Calculated properties

At the HSEsol level, rhombohedral B4C3 in R-3m shows a calculated band-gap energy of 1.83 eV.

According to GW (G0W0@PBE), rhombohedral NaNCO in R3m has a calculated band-gap energy of 7.69 eV.